Calculated properties

crystal; symmetry; functional; result; experimental value
K2NaLi2Bi4; I4/mmm; r2SCAN+rVV10; "density 6.31 g/cm3; E_coh per atom 2.28 eV/atom; total density of states (TDOS) at EF 0.262 per eV per atom"; -
Li6Zr2O7; C2/c; r²SCAN; "density 3.57 g/cm3; decomposition energy ΔEd (compound minus competing phases) -14 meV/atom; E_coh per atom 5.49 eV/atom"; -
BaPdP; P-6m2; r²SCAN; "density 6.23 g/cm3; decomposition energy ΔEd (compound minus competing phases) 33 meV/atom; E_coh per atom 4.25 eV/atom; total density of states (TDOS) at EF 0.41 per eV per atom"; -
Na4SnSb3; Pmm2; r2SCAN+rVV10; "density 4.61 g/cm3; decomposition energy ΔEd (compound minus competing phases) 42 meV/atom; E_coh per atom 2.44 eV/atom; total density of states (TDOS) at EF 0.16 per eV per atom"; -
ThGeTe; I4/mmm; r2SCAN+rVV10; "density 8.83 g/cm3; decomposition energy ΔEd (compound minus competing phases) -91 meV/atom; E_coh per atom 5.46 eV/atom; total density of states (TDOS) at EF 0.20 per eV per atom"; ThGeTe (tetragonal): density 8.97 g/cm³ (powder, X-ray density)
ScIn2Te3; P-3m1; r²SCAN; "density 5.94 g/cm3; decomposition energy ΔEd (compound minus competing phases) 79 meV/atom; E_coh per atom 3.37 eV/atom; total density of states (TDOS) at EF 0.34 per eV per atom"; -
LiCaCo4Si4; P4/mmm; r²SCAN; "density 4.65 g/cm3; decomposition energy ΔEd (compound minus competing phases) 90 meV/atom; E_coh per atom 4.52 eV/atom; total density of states (TDOS) at EF 0.42 per eV per atom"; -
boehmite (AlO(OH)); Cmc21; r2SCAN+rVV10; "density 3.15 g/cm3; decomposition energy ΔEd (compound minus competing phases) 14 meV/atom; E_coh per atom 5.48 eV/atom"; AlO(OH) (phase not stated): density 3.01 g/cm³